Simulation summary

formula & space group & system & functional & remark & surface formation energy [J/m2] & measured \\
\hline
(001) RaBrCl surface & Pnma, No. 62 & - & r²SCAN+rVV10 & - & 0.31 & - \\
(111) HfVSi surface & P4/nmm, No. 129 & - & r2SCAN & - & 2.41 & - \\
Ta3Nb2B6 & Cmmm & (151) surface & r2SCAN & - & 3.16 & - \\
MoSi2-type Ti2Zn & I4/mmm & (101) surface & r2SCAN & - & 2.10 & - \\
(10-1) Sr2Mg3H10 surface & C2/m, No. 12 & - & r2SCAN & - & 0.57 & - \\
(211) Zr6Pd7Al16 surface & Fm-3m, No. 225 & - & r2SCAN & - & 1.85 & - \\
(001) Sc2Mg2Co surface & I4/mmm, No. 139 & - & r2SCAN & - & 0.83 & - \\
Hf6InN & R-3 & (21-31) surface & r2SCAN & - & 1.87 & - \\
(110) MnB4 surface & Im-3m, No. 229 & spin-unpolarized & r2SCAN & - & 0.41 & - \\
(112) ordered AlSb0.5P0.5 surface & I-42d, No. 122 & - & r²SCAN+rVV10 & - & 1.06 & - \\
CoTeO3 & Pbca & (100) surface & r2SCAN & - & 0.35 & - \\
(10-11) AlB2-type BaGa2 surface & P6/mmm, No. 191 & - & r²SCAN+rVV10 & - & 0.79 & - \\
stishovite (SiO2) & P42/mnm, No. 136 & (210) surface & r2SCAN & - & 1.68 & SiO2 (phase not stated): mean surface energy = 0.3 J/m² \\
(01-15) CdGaSbS surface & R3m, No. 160 & - & r2SCAN & may be polar & 0.65 & - \\
YScO3 & Pnma & (001) surface & r2SCAN & - & 1.50 & - \\
(100) ordered AuI1.5Cl0.5 surface & P-1, No. 2 & - & r²SCAN+rVV10 & - & 0.17 & - \\
Na6MgCl8 & Fm-3m & (311) surface & r2SCAN & - & 0.37 & - \\
MnNi5 & Cmmm & (001) surface & r2SCAN & - & 2.50 & - \\
(100) Hf2TcZn surface & Fm-3m, No. 225 & - & r2SCAN & - & 2.37 & - \\
(11-20) ordered ZnTe0.25Se0.75 surface & R3m, No. 160 & - & r2SCAN & - & 0.35 & - \\
MoMnAs2 & P21/m & (10-1) surface & r2SCAN & - & 1.17 & - \\
(111) GaAl2N3 surface & Cm, No. 8 & - & r2SCAN & - & 2.23 & - \\
C6O2F4 & P21/c & (101) surface & r²SCAN+rVV10 & - & 0.14 & - \\
(201) AgSbS surface & Pnma, No. 62 & - & r²SCAN+rVV10 & - & 0.44 & - \\
(111) RuIn3 surface & P42/mnm, No. 136 & different surface termination & r2SCAN & may be polar & 1.09 & - \\
Mg6Ni & P-1 & (-113) surface, no spin & r2SCAN & - & 0.85 & - \\
YNiO3 & Pnma & (010) surface & r2SCAN & - & 1.52 & - \\
(011) C2Te2F6 surface & P21/c, No. 14 & - & r²SCAN+D4 & - & 0.07 & - \\
Fe13Ge2 & P-1 & (011) surface & r2SCAN & - & 2.09 & - \\
(201) Sr3SnS4 surface & Cmmm, No. 65 & - & r²SCAN+rVV10 & - & 0.46 & - \\
D03 Fe3Ga & Fm-3m & (100) surface & r2SCAN & - & 2.07 & - \\
(0001) Li4CdO3 surface & R-3m, No. 166 & - & r2SCAN & - & 0.64 & - \\